| compound | system | theory | remark | standard Gibbs energy change at 25 °C [kJ/mol] |
|---|---|---|---|---|
| the aqueous conversion of [CuF3(H2O)]⁻ (square planar, doublet) to [CuF3(H2O)2]⁻ (square pyramidal, doublet) | balanced by liquid water | LC-ωPBE-D3(BJ)/SMD//B3LYP-D4 with no outer waters | not checked against measurements | 8.2 |
| the aqueous conversion of [Ta(C5HF6O2)(OH)4] (distorted octahedral, singlet, ligand bound by 2 carbonyl O) to [Ta(C5HF6O2)(OH)4(H2O)] (octahedral, singlet, ligand bound by 1 carbonyl O) | balanced by liquid water; ligand, in any protonation state: hexafluoroacetylacetonate | r2SCAN-D4/SMD//B3LYP-D4 with no outer waters | not checked against measurements | 22.6 |
| the aqueous conversion of [Cu(H2PO2)(H2O)5]⁺ (octahedral, doublet, ligand bound by 1 O) to [Cu(H2PO2)(H2O)3]⁺ (square planar, doublet, ligand bound by 1 O) | balanced by liquid water; ligand, in any protonation state: hypophosphite | PBE0-D3(BJ)/SMD//B3LYP-D4 with no outer waters | not checked against measurements | 10.1 |
| aqueous conversion of [BiF3(H2O)4] (capped trigonal prismatic, singlet) to [BiF3(H2O)2] (square pyramidal, singlet) | water in the balanced reaction taken as liquid | ωB97M-V/SMD//B3LYP-D4 with 12 explicit outer waters and a learned potential's vibrations | not checked against measurements; unsure by about 10 kJ/mol | 13.0 |
| aqueous conversion of [VF(OH)(H2O)4]⁺ (octahedral, triplet) to [VF(OH)(H2O)3]⁺ (trigonal bipyramidal, triplet) | water in the balanced reaction taken as liquid | LC-ωPBE-D3(BJ)/SMD//B3LYP-D4 with no outer waters | not checked against measurements | 15.5 |
| aqueous conversion of [Ce(C2H4NO2)2(H2O)5]⁺ (tricapped trigonal prismatic, doublet, ligand bound by 2 amine N and 2 carboxyl O) to [Ce(C2H4NO2)2(H2O)6]⁺ (capped square antiprismatic, doublet, ligand bound by 1 amine N and 2 carboxyl O) | balanced by liquid water; ligand, in any protonation state: glycinate | LC-ωPBE-D3(BJ)/SMD//B3LYP-D4 with no outer waters | not checked against measurements | 15.2 |
| aqueous conversion of [SrF(H2O)7]⁺ (distorted square antiprismatic, singlet) to [SrF(H2O)6]⁺ (pentagonal bipyramidal, singlet) | water in the balanced reaction taken as liquid | ωB97M-V/SMD//B3LYP-D4 with no outer waters | not checked against measurements | 10.4 |
| aqueous conversion of [CeF2(OH)(H2O)2] (distorted trigonal bipyramidal, doublet) to [CeF2(OH)(H2O)] (tetrahedral, doublet) | water in the balanced reaction taken as liquid | r2SCAN-D4/SMD//B3LYP-D4 with no outer waters | not checked against measurements; Ce's f orbital was held fixed, which can move it by several kJ/mol | 2.9 |